crystal; space group; case; functional; remark; result
IrFe; R-3m; -; PBEsol; -; net magnetic moment 0.00 μB per atom
RhFe4; R-3m; -; PBEsol; -; "density 9.024 g/cm³; lattice constant a 2.625 Å; mean distance from the Fe site to its 12 nearest neighbours 2.563 Å"
RhCo; R-3m; +2% uniaxial strain along [1-100]; PBEsol; -; volume 12.3 Å³ per atom
TiSiN2O; Cc; -; MACE-MPA-0+D3(BJ) (machine-learned potential); doubtful: it relaxed to a cell whose proportions differ from the given one's by over 8%; "shear modulus (Hill average) 51.21 GPa; Young's modulus (Hill average) 132.3 GPa; Poisson's ratio (Hill average) 0.292; longitudinal speed of sound in a polycrystal 7.650 km/s; transverse speed of sound in a polycrystal 4.147 km/s; elastic Debye temperature 580.3 K"